Calculations on trigonal Ti2Ni4ZnAl (space group #164) (-3.6% uniaxial deformation along [1-100], cell otherwise fixed) with optB86b-vdW yield a density of states within about 0.2 eV of the Fermi energy of 0.767 states/eV per atom. With BEEF-vdW, we obtain for orthorhombic Co4Ni (space group #71) (+1.6% biaxial (100) strain at constant perpendicular cell length) a net spin moment of 1.5 μ_B/atom. With DFT-PBEsol, we obtain for orthorhombic Zr2Ta2CN3 (space group #44) a theoretical density of 10.61 g/cm^3, an avg. NN distance rNN of 2.216 angstrom, a cell length a of 3.062 angstrom, a unit cell dimension b of 11.39 angstrom, a c lattice constant of 5.371 angstrom and an average distance from the Ta site to its 6 nearest neighbors of 2.250 angstrom. Calculations on triclinic C24H18NPS (space group #2) with rVV10 (remark: doubtful) yield a harmonic mean of the directional hole effective masses of 4.186 m₀. With DFT-PBEsol, we obtain for NaLaIn2I6 (space group R3) (-4.5% uniaxial strain along [0001]) a theoretical Eg of 2.4 eV. Calculations on rhombohedral InB6As7 (space group #146) with evGW@r2SCAN yield a theoretical lowest direct band-gap energy E_dir of 2.878 eV. Calculations on GeH3Cl (space group Cmc21) (+2% biaxial strain in the (001) plane) with HLE17 yield a theoretical lowest direct band-gap energy E_dir of 6.104 eV. With DFT-PBEsol, we obtain for trigonal Li2Ta2SeTe3 (space group #156) (pressure: 4 GPa) an average electron effective mass of 0.39 m₀.